According to harmonic transition-state theory on r2SCAN+rVV10//rev-vdW-DF2, the reaction Ru(dmbd)(CO)3* → Ru(CO)3* + dmbd* on Al-terminated RuAl(100) precovered with 1.9 CH3CH(CH2)CH3 per nm² (1.61 nm² cell, dmbd: 2,3-dimethylbutadiene) (remark: the same calculation in rev-vdW-DF2 missed its lab check on clean surfaces' barriers; any barrier to entering the layer is left out; DFT didn't follow the whole path; may be too fast, as any rise to the separated fragments isn't counted) has a log10 of the reactive sticking probability at 300 °C, assuming no blocking by the layer of 0.0.
At the HSE06 + one-dimensional multiphonon theory level, the vacancy–Mg complex (V_O–Mg_Hf) in baddeleyite-type HfO2 (3-fold Hf-coordinated O site, mean distance 2.08 Å, total magnetic moment 1 μB for q = +1 and 0 μB for q = 0) (remark: one charge is never the lowest (negative U); the host also self-traps holes; from an extrapolated curve; near or past the s-wave limit, so it only shows fast capture; such values missed their lab check badly, and real capture can be far faster) shows a hole capture cross section by direct multiphonon emission at room temperature for the defect in charge state 0 of 1.1e-14 cm², a hole capture cross section by direct multiphonon emission at 150 K for the defect in charge state 0 of 1e-14 cm², a hole capture cross section by direct multiphonon emission at 450 K for the defect in charge state 0 of 1.1e-14 cm², a direct multiphonon hole capture coefficient at room temperature for the defect in charge state 0 of 7.2e-08 cm³/s and an Ea of the hole-capture cross-section σp(T) around 300 K (initial charge state q = 0) of 0.00 eV.